First-principles data

Within LAK on r2SCAN geometries, an O atom (bonded to 2 Ga and 1 Zn at 1.82 to 1.95 Å) in amorphous In-Ga-Zn-O (In:Ga:Zn = 5:1:6) (melt-quench model no. 4, without defects) (remark: such values missed their lab check; a learned potential made the glass) is found to have a ¹⁷O quadrupole coupling constant (C_Q) of 4.91 MHz.
A H substitutional on Se in gamma-InSe in R3m (lattice site of multiplicity 3 and Wyckoff letter a, bonded to 3 In, bond lengths averaging 2.65 Å) was studied in DD-RSH-CAM, where its d_min(H–In), q = +1 equals 2.04 Å and its magnitude of the H displacement from its lattice site for defect charge +1 equals 1.01 Å.
Within ωB97M-V//ωB97X-D3(BJ), gaseous WI6 (name: tungsten hexaiodide) is found to have a W(5d) character of the attached electron's orbital at the anion's equilibrium geometry of 62 %, an I(5p) character of the attached electron's orbital at the anion's equilibrium geometry of 37 % and an RMS radius of the excess-electron orbital in the relaxed anion of 2.1 Å.
Within r2SCAN+SOC, rhodium telluride (RhTe2) in Pa-3 (crystal structure from r2SCAN) is found to have a ballistic-limit conductance per cross-sectional area, current crossing the (001) plane of 0.482 ×10¹⁵ S/m², a ballistic-limit conductance per cross-sectional area, current crossing the (110) plane of 0.488 ×10¹⁵ S/m² and a ballistic-limit conductance per cross-sectional area, current crossing the (111) plane of 0.476 ×10¹⁵ S/m².
a single W_ad on Si(110) with all top-layer Si atoms singly H-terminated (surface reaction allowed) was studied in r2SCAN+rVV10 (remark: this method missed its lab check; it reacts with the surface, and a lower structure may well be missing), where its energy gain on adsorption of an isolated atom, E(slab) + E(free atom) − E(adatom/slab) equals 4.82 eV.
The reaction O-H* + Ru(EtCp)2 → O-Ru(EtCp)* + EtCpH (Ru(EtCp)2 = bis(ethylcyclopentadienyl)ruthenium) at a full inhibitor layer of (dimethylamino)trimethylsilane (bound by SiMe3(NMe2) + H* → SiC3H9* + C2H7N; 3.9 per nm²), less one molecule per cell, on a-Ta2O5 with a surface OH coverage of 4.7 per nm² (1.27 nm² periodic slab, gas held at 10 Pa) was studied in transition-state theory on optB88-vdW//r2SCAN+rVV10 (remark: not checked against measurements; one patch of a glass that a learned potential made; the slab has a lower form; with estimated vibrations), where its log10(k_rev/s⁻¹) at 250 °C equals 6.7, its activation energy from the local Arrhenius slope for gaseous product desorption at 250 °C equals 0.81 eV, its log10 of the desorption rate constant of the gaseous product in s⁻¹ at 250 °C equals 11.8 and its log10 of the reactive sticking coefficient at 250 °C equals -21.3.
layered hexagonal (held flat) Al0.67Sc0.33N with La on 8.33% of the cation sites (clamped to the wurtzite phase's (0001) plane at -2% biaxial strain, one quasi-random Al28Sc16La4N48 cell) was studied in HSE06 on r2SCAN+rVV10 geometries (remark: not checked against measurements), where its energy above the wurtzite film equals 433.3 meV per formula unit.
thermal ALD of CuAl2 on Al-terminated θ-CuAl2(001) from Cu(dmap)2, then AlI3, then H2 (doses: 10 Pa for 2 s then 100 Pa for 10 s then 100 Pa for 10 s, with 5 s purges, dmap: 1-dimethylamino-2-propoxide) was studied in a mean-field microkinetic model on rev-vdW-DF2 (worse than guessing on published processes) (remark: this model missed its lab check; the precursor already loosens a ligand as it lands; the model has no sink for the precursor's carbon, so any that stays limits growth; saturation is unsure, as dense layers rebuild the surface; no growth of CuAl2; that may be false, as this functional puts deposition too far uphill), where its net GPC (Al, 400 °C) equals 0.00 atoms/nm² and its net GPC (Cu, 400 °C) equals 0.00 atoms/nm².
Within ωB97X-D3(BJ), gaseous InCl3(NHMe2) (name: trichloro(dimethylamine)indium) is found to have a zero-point energy of 2.719 eV.
Within rev-vdW-DF2//r2SCAN+rVV10, the reaction SiH2Cl2(g) → SiHCl2* + H* (dissociative adsorption) at two neighbouring atoms of a step's edge (bare C and bare C) on otherwise H-covered 4H-SiC(0001) with bilayer steps (2.62 nm² cell) (remark: r2SCAN+rVV10 missed its lab check on barriers; a spin crossing wasn't calculated; its electronic state is in doubt) is found to have an activation energy with respect to the adsorbed reactant of 0.16 eV, a transition state energy with respect to the isolated reactants of -0.15 eV, an energy barrier of the reverse step of 3.56 eV and an overall barrier height, largest energy difference between any state and a later, higher one of 0.16 eV.
Within r2SCAN+rVV10, a Pca2_1 ZrO2 (110) slab in vacuum (8 cation layers) (polar axis: c, adsorbed HF: 1 per face, cell area: 37 Å²) (remark: not checked against measurements) is found to have a bulk-normalized polar displacement at the slab center (component along the bulk polarization) of 90 %, a size of the in-plane polar shift between the cation and anion sublattices in the middle of the film of 0.260 Å and a magnitude of the out-of-plane cation–anion polar displacement at the film center of 0.000 Å.
Within DFT (r2SCAN), fcc-Rh(111) + 1 Ta adatom/cell (slab cell with in-plane area A = 100 Å^2) (remark: not checked against measurements) is found to have a k∥-conserving fraction of electron reflection of 0.58 and a share of reflected electrons that change band of 0.41.
the gas-phase dissociative ionization e⁻ + Ta(CH2Ph)Cl4 → TaCl4⁺ + CH2Ph + 2 e⁻ was studied in B2GP-PLYP-D3(BJ)//ωB97X-D3(BJ) (remark: not checked against measurements; spin-contaminated), where its 0 K thermochemical threshold energy equals 9.43 eV.
A Si self-interstitial in β-Si3N4 (net spin moment: 0 μB for charge -2, 1 μB for charge -3) was studied in hybrid DFT (HSE06) (remark: such energies were too low in their lab check), where its vertical photoionization energy for electron emission from charge state -3 equals 2.24 eV and its vertical emission energy for radiative capture of a hole by the defect in charge state -3 equals 3.53 eV.
Rh on Al's site in alpha-Al2O3 in R-3c (net spin 1 μB at charge -1 and 2 μB at charge -2) was studied in HSE06 + one-dimensional multiphonon theory (remark: the carrier changes its orbital on the way; such values missed their lab check badly, and real capture can be far faster), where its direct multiphonon electron capture cross-section at 300 K, charge state -1 equals 4.4e-17 cm², its direct multiphonon electron capture cross-section at 150 K, charge state -1 equals 1.2e-17 cm², its direct multiphonon electron capture cross-section at 450 K, charge state -1 equals 7.6e-17 cm², its C_n (300 K, direct multiphonon capture, defect charge q = -1 before capture) equals 8.3e-10 cm³/s and its local Arrhenius activation energy of the electron-capture cross-section σ_n at about 300 K, trap charge -1 before capture equals 0.04 eV.
Within PBE0-D3(BJ)/SMD//B3LYP-D4, neutral aqueous hydrolysis of SiH(GeH3)2–GeH3 (a cluster mimicking SiGe) at the Si–Ge bond (model with 3 extra explicit waters, reacting associatively in pure water) (remark: this method missed its lab check; ωB97M-V's barriers for Ge and SiGe are far above those from measured etch rates) is found to have a Gibbs free energy barrier at 25 °C (largest rise from the reactants or any preceding minimum) of 120.0 kJ/mol and a base-10 logarithm of the per-bond Eyring rate (s⁻¹) in neat water at 25 °C of -8.2.
yttrium rhodium silicide (Y3Rh2Si3) in Cmcm (axes labelled in order of increasing length, a to c) was studied in DFT (r2SCAN), where its a-axis lattice constant equals 4.177 Å, its unit cell dimension b equals 10.653 Å and its c equals 13.750 Å.
gaseous B(OiPr)⁺ (doublet, cation of: isopropoxoboron) was studied in ωB97X-D3(BJ), where its zero-point energy equals 2.733 eV.
the gas-phase reaction WCl5(py) → WCl5 + pyridine (py: pyridine) was studied in a collision-limit estimate on ωB97M(2)//PBE0-D3(BJ) (remark: not checked against measurements; spin-orbit coupling is treated only roughly), where its log10 of an upper bound on the high-pressure rate constant in s⁻¹ at 200 °C equals 4.3, its log10 of an upper bound on the high-pressure rate constant in s⁻¹ at 300 °C equals 6.7 and its log10 of an upper bound on the high-pressure rate constant in s⁻¹ at 400 °C equals 8.5.
the gas-phase ligand exchange SiH(CH3)3 + Zn(C2H5)2 → SiH(CH2CH3)(CH3)2 + Zn(C2H5)(CH3) was studied in ωB97X-D3(BJ), where its length of the reacting Si–C bond in the first reactant equals 1.87 Å, its BO_Mayer(Si–C) of the reacting bond in reactant 1 equals 1.11, its atomic charge of Si in the first reactant from Hirshfeld population analysis equals 0.36 e, its length of the zinc–carbon bond that reacts in the second reactant equals 1.96 Å, its BO_Mayer(Zn–C) of the reacting bond in reactant 2 equals 0.97 and its q(Zn) (Hirshfeld, second reactant) equals 0.48 e.
Within transition-state theory on optB88-vdW//r2SCAN+rVV10, MoCl5 adsorbed on a full inhibitor layer of (dimethylamino)trimethylsilane (bound by SiMe3(NMe2) → SiC5H14N* + ½ H2; 2.0 per nm²) on bare W(110) slab (1.48 nm² periodic slab, gas held at 10 Pa) (remark: not checked against measurements; the inhibitors move aside, over an unknown barrier; with estimated vibrations) is found to have a log10 of the fractional coverage of physisorbed or chemisorbed intact molecules in equilibrium with the gas at 400 °C, not counting reactions of 0.0.
The reaction Si-H + H2 → Si-H + H2 of one molecule with one Si-H bond in a-Si:H with 10 at.% H (H12Si108 model) (site-averaged over 3 representative bonds) was studied in rev-vdW-DF2 on r2SCAN+rVV10 geometries (remark: the same calculation in r2SCAN+rVV10 missed its lab check on reaction energies; a learned potential made the glass; some cells of the glass have a lower form; an exchange, so it measures only a rearrangement of the glass), where its reaction energy ΔE (from the isolated molecule and bare glass, byproduct released as gas, negative if favorable) equals 0.00 eV.
Within DFT (r2SCAN), an O atom (bonded to 3 In and 1 Ga; 3.73 Å from the defect) at interstitial H (charge -1; as H on metal; nearest metals In at 1.9 Å, In at 2.0 Å, Ga at 2.8 Å, Ga at 3.0 Å and In at 3.3 Å) in amorphous In-Ga-Zn oxide (In:Ga:Zn = 2:2:1) (remark: such values missed their lab check; a learned potential made the glass; usually not the lowest form at this charge) is found to have a ¹⁷O quadrupole coupling constant (C_Q) of 3.79 MHz and an electric field gradient asymmetry parameter of 0.09.
Within r2SCAN on r2SCAN+rVV10 geometries, the reaction Si-CH3 + CH3OH → Si-OCH3 + CH4 of one molecule with one Si-CH3 bond in hydrogenated amorphous silicon carbon nitride (SiCN:H) with 39 at.% H (model composition Si36N22C28H54) (site-averaged over 3 representative bonds) (remark: barely checked against measurements; the glass is a bond-switching model; probably about 0.2 eV too low, to judge by coupled cluster on molecules) is found to have a transition-state energy relative to the gas-phase molecule and pristine glass of 2.14 eV and a transition-state energy above the molecule's lowest state beside the bond of 2.44 eV.
titanium gallium nitride (Ti2GaN) in P6_3/mmc (crystal structure from r2SCAN) was studied in hybrid DFT (HSE06), where its ρ₀λ product along a (constant mean free path approximation) equals 16.5 ×10⁻¹⁶ Ω m², its c-axis ρ₀λ figure of merit in the constant-mean-free-path approximation equals 14.2 ×10⁻¹⁶ Ω m² and its ρλ product (constant mean free path, from the direction-averaged conductivity) equals 15.7 ×10⁻¹⁶ Ω m².
TiCl4/O-terminated TiN(111), the O filling every site of the would-be next N layer (molecularly adsorbed at 1.08 per nm²) was studied in r2SCAN+rVV10 (remark: an idealized termination), where its Bader net charge on the adsorbed molecule or its fragments equals 0.01 e and its adsorbate-induced work-function shift, Δφ equals 0.01 eV.
Within r2SCAN+rVV10 on rev-vdW-DF2 geometries, an ordered monolayer of the thiol C8H18S (R-SH → RS* + H*, R = octyl, H* on a surface anion) on HfO2(001) (monoclinic, clean surface) (areal density 3.79 nm⁻², 1-molecule supercell) (remark: this kind of calculation missed its lab check; such changes were mostly too negative) is found to have a change in work function after coating, taken as the vacuum-level step with band bending neglected of -1.19 eV.
Within HISS, interstitial O in amorphous In-Ga-Zn oxide (In:Ga:Zn = 3:2:1) (at a site where it rests at charge 0 as a peroxide ion, with O bonded to In at 2.13 Å, and O bonded to In at 2.26 Å, In at 2.36 Å, In at 2.37 Å) (remark: a learned potential made the glass; not checked against measurements, and a related check on crystals missed; a single hole may be bound too weakly; one site in one model) is found to have a charge-state transition level (0/1-) under the CBM of 0.14 eV, a charge-state transition level (1-/2-) under the CBM of 1.95 eV, a charge-state transition level (0/1-) referenced to the VBM of 3.17 eV and a charge-state transition level (1-/2-) referenced to the VBM of 1.36 eV.
cobalt silicide (CoSi2) in Fm-3m (CaF2 prototype, tensile axis ∥ [100], constant hydrostatic P = 8 GPa, other σ_ij relaxed, σ = ε = 0 under pressure alone) was studied in DFT (r2SCAN) (remark: run without spin, though a magnetic state lies lower at the highest stress; past the first instability in r2SCAN), where its ΔV/V_0 at 15% tensile strain equals 3.9 %, its ΔV/V_0 at 17.5% tensile strain equals 4.6 %, its ΔV/V_0 at 20% tensile strain equals 5.5 %, its ΔV/V_0 at 22.5% tensile strain equals 6.5 %, its ΔV/V_0 at 25% tensile strain equals 7.6 % and its ΔV/V_0 at 27.5% tensile strain equals 8.8 %.
Within DFT (r2SCAN), an O atom (neighbours In at 2.01 Å (which has 4 O), In at 2.11 Å (4 O), In at 2.14 Å (6 O); 2.23 Å from the defect) at an O vacancy (charge +1; the missing O was bonded to 2 In and 1 Zn; nearest metals Zn at 1.9 Å, In at 2.3 Å, In at 2.5 Å, Ga at 3.1 Å and Ga at 3.8 Å) in amorphous InGaZnO4 with a low mass density of 5.24 g cm⁻³ (remark: not checked against measurements; a learned potential made the glass; this form is never the stable one in HSE06) is found to have a contact hyperfine parameter for O-17 of -67.3 MHz, a ¹⁷O HFC tensor principal value of least magnitude of -61.2 MHz, an intermediate-magnitude principal value of the ¹⁷O hyperfine tensor of -61.6 MHz and a ¹⁷O hyperfine principal value (largest in magnitude) of -79.0 MHz.
perovskite SrTiO3:Ba (3 Ba_Sr per 4 f.u.) (lowest arrangement found, (111) film clamped to the lattice of SrRuO3, space group Pm, pseudocubic axes a ≤ b ≤ c) was studied in DFT (PBEsol) (remark: the same calculation in PBEsol on the r2SCAN+rVV10 structure missed its lab check; for one orientation of the dopants), where its a-axis high-frequency permittivity ε_∞ equals 6.26, its clamped-ion permittivity along the b axis equals 6.22 and its high-frequency relative permittivity parallel to the c axis equals 6.22.
aqueous-phase Si–C scission by F⁻ in the Si(CH2SiH3)F2-CH2SiH3 cluster model of SiC or SiCO (3 additional explicit water molecules, 1 M etchant, associative mechanism) was studied in ωB97M-V/SMD//B3LYP-D4 (remark: this method missed its lab check; B3LYP-D4 and ωB97M-V disagree, so the saddle may be misplaced), where its Gibbs free energy barrier at 25 °C (largest rise from the reactants or any preceding minimum) equals 158.7 kJ/mol, its per-bond log10 TST rate (rate in s⁻¹) for 1 M etchant at T = 25 °C equals -15.0 and its per-bond log_10(k_TST/L mol⁻¹ s⁻¹) at 25 °C in the dilute limit equals -15.0.